According to DFT-r2SCAN, monoclinic NiSn₆Bi in C2/m, #12 has an avg. Bader vol. (Ni) of 15.9 Å^3, an avg. Bader vol. (Sn) of 29.5 Å^3 and an avg. Bader vol. (Bi) of 35.9 Å^3.
According to DFT-r2SCAN, RhPd3Pt4 in I4/mmm has an avg. Bader vol. (Rh) of 13.6 Å^3, an avg. Bader vol. (Pd) of 13.9 Å^3 and an avg. Bader vol. (Pt) of 16.1 Å^3.
According to DFT-r2SCAN, tetragonal ZnBeO₂ in I4̄2d, #122 has an avg. Bader vol. (Zn) of 9.7 Å^3, an avg. Bader vol. (Be) of 1.4 Å^3 and an avg. Bader vol. (O) of 12.4 Å^3.
At the DFT-r2SCAN level, NiAu8Zn2 in C2/m shows an avg. Bader vol. (Ni) of 11.7 Å^3, an avg. Bader vol. (Au) of 18.1 Å^3 and an avg. Bader vol. (Zn) of 11.2 Å^3.
At the DFT-r2SCAN level, tetragonal Fe₂Rh in I4/mmm, #139 shows an avg. Bader vol. (Fe) of 11.1 Å^3 and an avg. Bader vol. (Rh) of 16.3 Å^3.
According to DFT-r2SCAN, monoclinic Ba₄RhPt in P2₁/c, #14 has an avg. Bader vol. (Ba) of 39.9 Å^3, an avg. Bader vol. (Rh) of 46.9 Å^3 and an avg. Bader vol. (Pt) of 46.7 Å^3.
According to DFT-r2SCAN, Ca5AuZn2 in I4/mcm has an avg. Bader vol. (Ca) of 17.8 Å^3, an avg. Bader vol. (Au) of 60.5 Å^3 and an avg. Bader vol. (Zn) of 39.2 Å^3.
According to r2SCAN+U+rVV10, triclinic Cu(H₃PO₄)₂(H₂PO₄)₂ in P1̄, #2 has an avg. Bader vol. (Cu) of 9.5 Å^3, an avg. Bader vol. (H) of 1.4 Å^3, an avg. Bader vol. (P) of 2.8 Å^3 and an avg. Bader vol. (O) of 15.6 Å^3.
At the DFT-r2SCAN level, BaIn5 in P6/mmm shows an avg. Bader vol. (Ba) of 29.6 Å^3 and an avg. Bader vol. (In) of 29.6 Å^3.
At the DFT-r2SCAN level, monoclinic Y₃ScS₆ in P2₁/m, #11 shows an avg. Bader vol. (Y) of 14.4 Å^3, an avg. Bader vol. (Sc) of 10.3 Å^3 and an avg. Bader vol. (S) of 28.1 Å^3.
At the DFT-r2SCAN level, HfTi2Ni3PdAs4 in Pm shows an avg. Bader vol. (Hf) of 13.1 Å^3, an avg. Bader vol. (Ti) of 10.4 Å^3, an avg. Bader vol. (Ni) of 12.6 Å^3, an avg. Bader vol. (Pd) of 18.4 Å^3 and an avg. Bader vol. (As) of 20.1 Å^3.
According to r2SCAN+rVV10, orthorhombic FrNbS₃ in Pnma, #62 has an avg. Bader vol. (Fr) of 40.7 Å^3, an avg. Bader vol. (Nb) of 12.8 Å^3 and an avg. Bader vol. (S) of 32.0 Å^3.
According to r2SCAN+rVV10, Gd4Po3S4 in C2/m has an avg. Bader vol. (Gd) of 17.6 Å^3, an avg. Bader vol. (Po) of 44.6 Å^3 and an avg. Bader vol. (S) of 28.7 Å^3.
At the r2SCAN+rVV10 level, monoclinic Cs₃UNp₂S₆ in C2/m, #12 shows an avg. Bader vol. (Cs) of 36.2 Å^3, an avg. Bader vol. (U) of 21.7 Å^3, an avg. Bader vol. (Np) of 21.6 Å^3 and an avg. Bader vol. (S) of 31.6 Å^3.
According to DFT-r2SCAN, orthorhombic NiAg₂Zn₃ in Cmmm, #65 has an avg. Bader vol. (Ni) of 13.1 Å^3, an avg. Bader vol. (Ag) of 17.3 Å^3 and an avg. Bader vol. (Zn) of 12.5 Å^3.
According to DFT-r2SCAN, monoclinic Ce₂MnO₂Te₂ in C2/m, #12 has an avg. Bader vol. (Ce) of 19.9 Å^3, an avg. Bader vol. (Mn) of 12.3 Å^3, an avg. Bader vol. (O) of 13.3 Å^3 and an avg. Bader vol. (Te) of 38.7 Å^3.
According to DFT-r2SCAN, monoclinic GaCrS₃ in C2/c, #15 has an avg. Bader vol. (Ga) of 12.4 Å^3, an avg. Bader vol. (Cr) of 9.8 Å^3 and an avg. Bader vol. (S) of 23.9 Å^3.
According to DFT-r2SCAN, tolovkite (IrSbS) has an avg. Bader vol. (Ir) of 19.0 Å^3, an avg. Bader vol. (Sb) of 19.0 Å^3 and an avg. Bader vol. (S) of 18.0 Å^3.
According to r2SCAN+rVV10, monoclinic C₅H₆Cl₃GeN in P2₁/c, #14 has an avg. Bader vol. (N) of 13.4 Å^3, an avg. Bader vol. (H) of 5.3 Å^3, an avg. Bader vol. (Ge) of 22.9 Å^3, an avg. Bader vol. (C) of 11.0 Å^3 and an avg. Bader vol. (Cl) of 32.3 Å^3.
At the DFT-r2SCAN level, tetragonal NbPt₁₂In₃ in P4/mmm, #123 shows an avg. Bader vol. (Nb) of 11.4 Å^3, an avg. Bader vol. (Pt) of 17.2 Å^3 and an avg. Bader vol. (In) of 12.9 Å^3.
At the r2SCAN+rVV10 level, triclinic C₃₄H₃₅N₃O₂ in P1, #1 shows an avg. Bader vol. (C) of 9.9 Å^3, an avg. Bader vol. (H) of 6.5 Å^3, an avg. Bader vol. (O) of 18.3 Å^3 and an avg. Bader vol. (N) of 12.1 Å^3.
At the DFT-r2SCAN level, orthorhombic Ti₂TaAl₃ in Cmmm, #65 shows an avg. Bader vol. (Ti) of 12.1 Å^3, an avg. Bader vol. (Ta) of 22.3 Å^3 and an avg. Bader vol. (Al) of 16.8 Å^3.
According to r2SCAN+rVV10, monoclinic C₁₆H₁₂Cl₂OS in P2₁, #4 has an avg. Bader vol. (C) of 10.2 Å^3, an avg. Bader vol. (H) of 6.1 Å^3, an avg. Bader vol. (O) of 17.5 Å^3, an avg. Bader vol. (S) of 24.6 Å^3 and an avg. Bader vol. (Cl) of 29.5 Å^3.
At the DFT-r2SCAN level, Dy2PdGe6 in Cmce shows an avg. Bader vol. (Dy) of 17.0 Å^3, an avg. Bader vol. (Pd) of 19.4 Å^3 and an avg. Bader vol. (Ge) of 20.6 Å^3.
According to DFT-r2SCAN, Pb8O3(B2O5)(BO3)2 in Aea2 has an avg. Bader vol. (Pb) of 25.5 Å^3, an avg. Bader vol. (B) of 1.6 Å^3 and an avg. Bader vol. (O) of 15.4 Å^3.
At the DFT-r2SCAN level, tetragonal CaIrZnGe₂ in I4̄m2, #119 shows an avg. Bader vol. (Ca) of 13.6 Å^3, an avg. Bader vol. (Ir) of 23.8 Å^3, an avg. Bader vol. (Zn) of 13.6 Å^3 and an avg. Bader vol. (Ge) of 19.9 Å^3.
At the DFT-r2SCAN level, CsZnRuF6 in Imma shows an avg. Bader vol. (Cs) of 38.1 Å^3, an avg. Bader vol. (Zn) of 8.4 Å^3, an avg. Bader vol. (Ru) of 12.4 Å^3 and an avg. Bader vol. (F) of 14.2 Å^3.
At the DFT-r2SCAN level, orthorhombic ScMnNi in Imma, #74 shows an avg. Bader vol. (Sc) of 11.6 Å^3, an avg. Bader vol. (Mn) of 16.0 Å^3 and an avg. Bader vol. (Ni) of 17.5 Å^3.
At the DFT-r2SCAN level, La2Ni4GeSi3 in P-4m2 shows an avg. Bader vol. (La) of 19.8 Å^3, an avg. Bader vol. (Ni) of 14.6 Å^3, an avg. Bader vol. (Ge) of 16.4 Å^3 and an avg. Bader vol. (Si) of 16.3 Å^3.
At the DFT-r2SCAN level, hexagonal LaNi₅In in P6₃/mmc, #194 shows an avg. Bader vol. (La) of 19.2 Å^3, an avg. Bader vol. (Ni) of 13.3 Å^3 and an avg. Bader vol. (In) of 18.1 Å^3.
According to DFT-r2SCAN, cubic Sr₃Rh₄Sb₄ in I4̄3m, #217 has an avg. Bader vol. (Sr) of 20.2 Å^3, an avg. Bader vol. (Rh) of 22.0 Å^3 and an avg. Bader vol. (Sb) of 29.7 Å^3.
At the r2SCAN+rVV10 level, triclinic Sc(NH₃)₂Br₃ in P1̄, #2 shows an avg. Bader vol. (Sc) of 9.9 Å^3, an avg. Bader vol. (N) of 16.3 Å^3, an avg. Bader vol. (H) of 3.9 Å^3 and an avg. Bader vol. (Br) of 38.1 Å^3.